compound  case  method  remark  result
(101)-oriented α-cristobalite SiO2 with a single-silanol surface concentration of 4.9 × 10¹⁴ cm⁻²  Co atom (in C2CoNO3; bonded to N and 2 C, and to O of the surface) of the adsorbed product of the step Co(CO)3(NO) → Co(CO)2(NO)* + CO, surface coverage 0.61 nm⁻²  PBEsol ΔSCF on r2SCAN+rVV10 geometries  its lab check passed, but had no case like this; its calibration, in a metal, may not carry over; the product may have lower forms; less sure for a transition metal in a compound  Co 2p3/2 binding energy (referenced to the vacuum level of the adsorbate-free surface, calibrated to one measured line) 786.27 eV
bare Co(0001)  surface Co atom (bonded to H and 9 Co, and to O of the adsorbate; 0.1 Å above the adsorbate-free surface's top heavy atom) beside the adsorbed product of the step OMe* → H2C=O* + H* (earlier: OMe is adsorbed alone), coverage 1.19 per nm²  PBEsol ΔSCF on r2SCAN+rVV10 geometries  its calibration, in a metal, may not carry over; the product may have lower forms; about the mean of a spin-split line  Co 2p3/2 binding energy (referenced to the Fermi level, calibrated to one measured line) 778.18 eV
clean NiSi(010) (Pnma setting, b the shortest axis)  Co atom (bonded to 5 C and Co) of intact adsorbed dicobalt hexacarbonyl tert-butylacetylene, surface coverage 0.44 nm⁻²  RPBE ΔSCF on r2SCAN+rVV10 geometries  its lab check passed, but had no case like this; the thin slab distorts; the surface is metastable, as it has a lower form; partly dissociated, with a bond stretched by over 18%; its calibration, in a metal, may not carry over; a bond of the surface opens; less sure for a transition metal in a compound  Co 2p3/2 binding energy (referenced to the Fermi level, calibrated to one measured line) 779.37 eV
bare Al(111)  Co atom (bonded to 4 C, and to 3 Al of the surface) of intact adsorbed CoCp(CO)2, coverage 0.91 per nm²  r2SCAN ΔSCF on r2SCAN+rVV10 geometries  its lab check passed, but had no case like this; partly dissociated, with a bond stretched by over 18%; its calibration, in a metal, may not carry over; less sure for a transition metal in a compound  Co 2p3/2 binding energy (referenced to the Fermi level, calibrated to one measured line) 779.36 eV
structurally distorted (100)-oriented cubic TaN with a bare surface  Co atom (bonded to 4 C, and to N and 2 Ta of the surface) of intact adsorbed CoCp2, surface coverage 0.65 nm⁻²  r2SCAN ΔSCF on r2SCAN+rVV10 geometries  its lab check passed, but had no case like this; the thin slab distorts; the surface is metastable, as it has a lower form; partly dissociated, with a bond stretched by over 18%; the slab is probably too thin, so it may be 0.4 eV off; its calibration, in a metal, may not carry over; less sure for a transition metal in a compound  Co 2p3/2 binding energy (referenced to the Fermi level, calibrated to one measured line) 777.98 eV